DFT results

We ran DFT (PBEsol) on wurtzite AlAs (P63mc) and found that its transverse speed of sound in a polycrystal is 3.239 km/s and its elastic Debye temperature is 378.3 K. Experimentally, AlAs (sphalerite, F-43m) has a Debye temperature of 417 K.
We ran DFT (PBE) on CrTa (Cmmm) and found that its transverse speed of sound in a polycrystal is 2.410 km/s and its elastic Debye temperature is 326.1 K.
We ran DFT-LDA on B1 indium nitride and found that its transverse speed of sound in a polycrystal is 3.568 km/s and its elastic Debye temperature is 509.9 K. Experimentally, InN (P63mc) has a Debye temperature of 660 K (calorimetric, fit over narrow temperature range, heat capacity Debye fit).
We ran DFT-LDA on monoclinic MgSiO3 (magnesium metasilicate) (C2/m) and found that its transverse speed of sound in a polycrystal is 5.172 km/s and its elastic Debye temperature is 801.0 K. Experimentally, MgSiO3 (enstatite, Pbca) has a Debye temperature of 731 K (from elastic constants, from room-temperature mean sound velocity). Experimentally, MgSiO3 (perovskite, Pnma) has a transverse speed of sound of 6.58 km/s (298 K).
When orthorhombic MgAu2P (Cmcm) is calculated with DFT (PBEsol), the transverse speed of sound in a polycrystal is 1.496 km/s and the elastic Debye temperature is 191.8 K.
When wurtzite gallium arsenide is calculated with DFT (PBEsol), the transverse speed of sound in a polycrystal is 2.828 km/s and the elastic Debye temperature is 327.5 K. As measured, GaAs (F-43m) has a transverse speed of sound of 3.35 km/s (300 K). As measured, GaAs (zincblende, F-43m) has a Debye temperature of 344 K (300 K).
We ran MACE-MPA-0 (machine-learned potential) on R8 germanium and found that its transverse speed of sound in a polycrystal is 2.369 km/s and its elastic Debye temperature is 282.7 K. Measurements on Ge (Fd-3m) find a Debye temperature of 360 K (approximate value). Measurements on Ge (cubic, Fd-3m) find a transverse speed of sound of 3.2 km/s.
When hexagonal K2CdZnP2 (P-6m2) (cell parameters taken from K2CdZnAs2) is calculated with DFT (PBEsol) (remark: doubtful: the k-mesh, or the interpolation on it, may be too coarse), the transverse speed of sound in a polycrystal is 2.256 km/s and the elastic Debye temperature is 245.4 K.
When monoclinic YLuSi2O7 (C2) is calculated with DFT (PBEsol), the transverse speed of sound in a polycrystal is 3.489 km/s and the elastic Debye temperature is 498.1 K.
When TaNbN2 (P-6) is calculated with PET-MAD-S 1.6 (machine-learned potential), the transverse speed of sound in a polycrystal is 4.307 km/s and the elastic Debye temperature is 639.3 K.
We ran DFT (PBE) on orthorhombic SiGe (Pmma) and found that its transverse speed of sound in a polycrystal is 3.813 km/s and its elastic Debye temperature is 447.8 K.
When trigonal Al3As2Sb (P3m1) is calculated with DFT (PBE), the transverse speed of sound in a polycrystal is 3.036 km/s and the elastic Debye temperature is 340.2 K.
When cubic NaMgF3 (sodium magnesium fluoride) (Pm-3m) is calculated with DFT (PBEsol), the transverse speed of sound in a polycrystal is 3.914 km/s and the elastic Debye temperature is 566.2 K.
We ran DFT (PBEsol) on tetragonal LiNbO3 (lithium niobate) (P4/mbm) and found that its transverse speed of sound in a polycrystal is 4.772 km/s and its elastic Debye temperature is 703.2 K. Experimentally, LiNbO3 (R3c) has a Debye temperature of 571 K (from elastic constants, niobium-rich crystal). Experimentally, LiNbO3 (trigonal, R3c) has a transverse speed of sound of 3.777 km/s (single crystal, 293 K, Hill average of single-crystal constants, adiabatic, resonance).
We ran Stillinger-Weber (force field) on Zn4Te3S (Cc) (P1 order with 42% unlike pairs) and found that its transverse speed of sound in a polycrystal is 2.294 km/s and its elastic Debye temperature is 258.3 K.
We ran MACE-MPA-0 (machine-learned potential) on TiMoN2 (P-3m1) (P-3m1 order with 62% unlike pairs) and found that its transverse speed of sound in a polycrystal is 4.585 km/s and its elastic Debye temperature is 711.3 K.